First-principles data

At the optB88-vdW//r2SCAN+rVV10 level, a full inhibitor layer of 1,2-ethanedithiol (bound by ethanedithiol + OH* → C2H5S2* + H2O) on amorphous HfO2 with 6.7 OH per nm² (1.19 nm² cell, 3.3 molecules per nm²) (remark: r2SCAN+rVV10 missed its lab check on layers' densities and losses; one patch of a glass that a learned potential made; the full layer is unfavourable at 200 °C and 100 Pa) shows an average reaction energy per molecule of -0.21 eV and a re-adsorption reaction energy of the least strongly bound molecule of 0.12 eV.

According to PBE0-D3(BJ) on r2SCAN+rVV10 geometries, one triplet O2 molecule in hydrogenated amorphous silicon carbonitride (SiCN:H) with 39% H (modelled as Si36N22C28H54) (at one cell's bottleneck, in a ring of 13 Si, 10 C and 3 N atoms, centred 1.84 Å from the nearest atom of the undisturbed glass, closest contact O to H 2.18 Å) (remark: not checked against measurements; the glass is a bond-switching model; the search can miss sites where the gas takes an electron or reacts) has an Ea for permeation (highest transition state on the easiest route through the glass vs. the free gas) of 0.34 eV and an ETS − E_min for diffusion (TS: highest point of the easiest path through the glass, min: lowest-energy site) of 0.54 eV.